1. dissociation of adsorbed SiCl3N(C(CH3)(NCH(CH3)2))(CH(CH3)2) into adsorbed iPr-amd and adsorbed SiCl3 on the Ni/Si-terminated NiSi(010) surface (axes b < a < c), iPr-amd: N,N'-diisopropylacetamidinate: harmonic transition-state theory on optB88-vdW//rev-vdW-DF2 (remark: the same calculation in rev-vdW-DF2 missed its lab check on barriers; the path may rise further; only an estimate, as no saddle converged) lg(k_rev/s⁻¹) at 300 °C, site-normalised, unit coverages -9.9, log10 of the reactive sticking probability at 300 °C -4.0
2. Zn2SnO4 (P4122) with 25% of the Sn sites occupied by Mo (3.1×10²¹ cm⁻³), regularly spaced neutral dopants, constrained to the pristine r2SCAN cell, no SO coupling: TASK on r2SCAN geometries (remark: not checked against measurements) mean position of the majority-spin Mo d resonance in the conduction band with respect to the valence band top 6.27 eV, bottom edge of the Mo d level (majority spin) in the CB relative to the VBM 5.39 eV, majority-spin Mo d CB resonance, upper edge above E_v 6.90 eV, filling of the majority-spin Mo d level in the conduction band 0.0 %, share on Mo of the majority-spin Mo d level in the conduction band 45 %
3. gas-phase ion-pair formation e⁻ + SiH(NMe2) → SiH⁻ + NMe2⁺ (rearranged) + e⁻: B2GP-PLYP-D3(BJ)//ωB97X-D3(BJ) (remark: not checked against measurements) 0 K thermochemical threshold energy 8.66 eV
4. AlSb (F-43m) with Zn on 1.56% of the Al sites (2.7×10²⁰ cm⁻³), periodic array of neutral dopants, at the undoped r2SCAN+rVV10 lattice, no spin-orbit coupling: TASK on r2SCAN geometries (remark: not checked against measurements) hole Fermi energy measured down from the top of the valence band 0.112 eV, E_C − E_F 2.155 eV
5. clean Ge(001)-2×1, reaction GeH3CH3(g) → GeH2CH3* + H* (dissociative adsorption) at neighbouring atoms of two dimers in one row (bare Ge and bare Ge), 2.56 nm² cell: transition-state theory on r2SCAN+rVV10 (remark: this method missed its lab check on barriers) log10 of the reaction rate per free site in s⁻¹ from the gas at 1 Torr and 300 °C 0.5, log10 of the reaction rate per free site in s⁻¹ from the gas at 1 Torr and 400 °C 0.7, log10 of the reaction rate per free site in s⁻¹ from the gas at 1 Torr and 500 °C 0.8, base-10 logarithm of the rate constant (s⁻¹) at 300 °C, with the adsorbed state as the initial state 6.7, base-10 logarithm of the rate constant (s⁻¹) at 400 °C, with the adsorbed state as the initial state 7.6, base-10 logarithm of the rate constant (s⁻¹) at 500 °C, with the adsorbed state as the initial state 8.2
6. ZnO with 2.08% cation-site Ge doping compensated by 2.08% cation-site vacancies in the layered-hexagonal (h-BN-type) phase, layers held planar, cell and ions relaxed to zero stress, single Zn46GeO48 SQS cell: DFT-PBEsol (remark: not checked against measurements) relative energy (wurtzite phase = 0) 105.2 meV per formula unit
7. zinc oxide (ZnO), Zn vacancy neighboring an In substitutional on Zn, most stable configuration of each charge state: hybrid DFT (HSE06) (remark: not checked against measurements) relaxation volume ΔV_rel of the -1 charge state, Fermi energy at the valence band edge 5.7 Å^3, defect relaxation volume in charge state -1 at E_F = E_CBM 3.1 Å^3, biaxial strain coefficient of the formation energy ((001) plane, tensile strain positive) in charge state -1, Fermi energy at the valence-band maximum -127 meV/%, dE_f/dε (uniaxial stress ∥ [100], tensile ε > 0, q = -1, E_F = E_VBM) -36 meV/%
8. reduced-density amorphous InGaZnO4 (ρ = 4.75 g cm⁻³), O atom (neighbours Ga at 1.84 Å (which has 4 O), Ga at 1.86 Å (3 O), Zn at 1.91 Å (4 O); 2.99 Å from the defect) at an O vacancy with one H 3.6 Å away (charge 0; as H on metal; the missing O was bonded to 1 In, 2 Ga and 1 Zn; the metals nearest to the vacant site are Ga at 1.8 Å, Zn at 2.7 Å, Ga at 3.0 Å, Ga at 3.4 Å and Ga at 3.7 Å): HSE06 on r2SCAN geometries (remark: a learned potential made the glass; this form is never the stable one in HSE06) integrated s spin density within the atom's PAW sphere 0.011 electrons, p-orbital spin population in the atom's PAW sphere 0.061 electrons
9. niobium silicide (NbSi2) (#180), Sc substitutional on Nb, Δμ_i ≤ 0 and vacancy E_f ≥ 0 as the only bounds on the rich limits, no limits from other compounds: optB86b-vdW on r2SCAN geometries (remark: not checked against measurements) Sc impurity formation energy in the Nb-rich limit, referenced to bulk Sc 0.32 eV, Sc impurity formation energy in the Si-rich limit, referenced to bulk Sc -1.27 eV
10. amorphous Al2O3/amorphous InGaZn4O7 heterostructure, O atom (bonded to 3 Zn at 1.96 to 2.04 Å and 1 In at 2.14 Å; 2.9 Å from the defect's centre; 2.8 Å into the amorphous InGaZn4O7 from the interface) at an O vacancy with added N (charge 0; spin moment 1 μB; 2.2 Å into the amorphous InGaZn4O7 from the interface) in a stack: hybrid DFT (HSE06) (remark: one small model of the interface) net charge on O from ground-state IAO population analysis -1.23 e
11. amorphous Ga2O3 (a-Ga2O3), O atom (bonded to 3 Ga; 2.69 Å from the defect) at an O vacancy (charge 0; the missing O was bonded to 3 Ga; nearest metals Ga at 1.5 Å, Ga at 1.6 Å, Ga at 2.1 Å, Ga at 3.2 Å and Ga at 3.4 Å): DFT (r2SCAN) (remark: such values missed their lab check; a learned potential made the glass) oxygen-17 quadrupolar coupling C_Q 4.59 MHz, quadrupole asymmetry parameter η 0.53
12. 0°-aligned MgCl2-on-GaS heterobilayer in the AbbA CaB registry, registry given bottom first, anions in caps, strained to a shared lattice constant a: HSE06 on r2SCAN+rVV10 geometries (remark: not checked against measurements) energy of the top of the valence band measured from the vacuum level on the upper side, at 0.25 of the distance from Γ to K -6.684 eV, layer 1 contribution to the VBM (layers counted from the bottom) 98 %, layer 2 contribution to the VBM (layers counted from the bottom) 2 %, CB edge position (M point) vs. top vacuum level -3.485 eV, layer 1 character of the conduction-band minimum (bottom layer = 1) 100 %, layer 2 character of the conduction-band minimum (bottom layer = 1) 0.00 %
13. monoclinic HfO2 (#14), Sr substitutional on Hf neighboring a Nb substitutional on Hf, most stable configuration of each charge state: hybrid DFT (HSE06) (remark: not checked against measurements) E(2−/−) - E_VBM 4.27 eV, d(E_T − E_V)/dp, -1/-2 level 14 meV/GPa, pressure coefficient of E_C − ε(-1/-2) -14 meV/GPa
14. half a monolayer of O in threefold-hollow sites on W(110), 2×1, band of the W-O stretch of O bonded to Hf and two W (one mode per cell) at the reacting site after the step HfCl4 → HfCl3* + Cl*, cell area 1.1 nm²: r2SCAN+rVV10 (remark: such values missed their lab check in r2SCAN+rVV10; the product may have lower forms) harmonic vibrational wavenumber ν̃ 422 cm-1
15. pre-reactive complex in the gas-phase reaction of NbBr5 with HN(CH3)2 forming Nb(N(CH3)2)Br4 and HBr, multiplicity = 1: PW6B95-D3(BJ)//ωB97X-D3(BJ) (remark: not checked against measurements) H − H(separated reactants) at 298 K -113.8 kJ/mol
16. 4H-SiC (#186), C vacancy neighboring a Ti substitutional on Si, 4H polytype, charge +2, on the C site with 4 Si at 1.88 to 1.90 Å and the Si site with 4 C at 1.88 to 1.89 Å, atom: C with 3 Si at 1.88 Å and 1 Ti at 2.00 Å, 2.0 Å from the defect: PBEsol ΔSCF on r2SCAN geometries (remark: such values missed their lab check) ΔE_B(C 1s) relative to the same site in the perfect lattice 0.44 eV, C 1s binding energy minus its site-averaged value in the defect-free lattice 0.41 eV
17. a free-standing (-111) film of 6 cation layers cut from monoclinic (P21/c) Hf0.5Zr0.5O2, Hf and Zr in alternate planes, with 2 H2O taken up on each face, doped with 2 Gd for Hf and 1 O vacancy per 44 Å² cell, dopants in the second cation layer at the face with the higher vacuum level before doping: r2SCAN on r2SCAN+rVV10 geometries (remark: not checked against measurements) E_sol (from bixbyite Gd2O3, releasing m-HfO2) 0.500 eV per Gd
18. ring-opening of surface-bound cyclo[CCHCHCHCHCH] into CHCHCHCHCHC* on the aluminum/ruthenium-terminated (110) facet of RuAl: rev-vdW-DF2 (remark: not checked against measurements) ΔE_rxn (species adsorbed separately) -0.06 eV
19. rhombohedral LaAlO3 (#167), Si substitutional on Al neighboring a N substitutional on O, charge +4, C1 symmetry, local vibrational mode: the 3rd highest of 5 found about its light atoms, shared by the defect's N and Si: PBEsol at r2SCAN's lattice (remark: its lab check passed, but had no case like this) ω_harm 985 cm-1
20. isolated Mn adatom on Rh(111) under 3% biaxial tensile strain: DFT-PBEsol (remark: the same calculation in r2SCAN+rVV10 missed its lab check on metal adatoms) adsorption energy relative to the free atom (negative = bound) -4.080 eV
21. otherwise bare Si(001) 2×1 surface whose outermost layer is Ge, reaction Ga(C2H5)2* → GaC2H5* + H* + C2H4(g) (β-hydride elimination; the group's β H atom goes to a surface Ge atom that is three or more bonds from its site) at the two atoms of one dimer (Ge-Ga(C2H5)2 and Ge-H), 2.36 nm² supercell: r2SCAN+rVV10 (remark: not checked against measurements; the surface rearranged as it relaxed) activation energy 0.75 eV, reverse energy barrier from the product state before desorption 0.64 eV
22. hydroxylated alpha-phase Al2O3 (0001) with 15.3 × 10¹⁴ bridging OH groups per cm², C atom (in C2H5Ga; bonded to 2 H, C and Ga) of the adsorbed product of the step O-H* + O-GaEt2* → (O)2GaEt* + C2H6 (earlier: GaEt3 binds at O-H and loses Et as C2H6), at a coverage of 0.73/nm²: HSE06 ΔSCF on r2SCAN+rVV10 geometries (remark: not checked against measurements; the product may have lower forms) C 1s XPS binding-energy shift relative to C bonded to 2 H, C and Ga in gas-phase TEG -1.11 eV
23. layered hexagonal (held flat) AlN with Sr on 4.17% of the cation sites and Zr on 4.17% of the cation sites, stress-free, one quasi-random Al44Sr2Zr2N48 cell: DFT (r2SCAN) (remark: not checked against measurements) relative energy (wurtzite phase = 0) 246.8 meV per formula unit
24. the reaction CH3CCHCCH2* → CH2CCH* + CH3C* on Al/Cu-terminated θ-CuAl2(101): harmonic transition-state theory on optB88-vdW//rev-vdW-DF2 (remark: the same calculation in rev-vdW-DF2 missed its lab check on barriers; the surface itself rearranges; a much lower path may exist) lg(k_fwd/s⁻¹) at 200 °C -5.2, lg(k_fwd/s⁻¹) at 300 °C -2.0, lg(k_fwd/s⁻¹) at 400 °C 0.2, lg(k_rev/s⁻¹) at 300 °C, site-normalised, unit coverages 4.0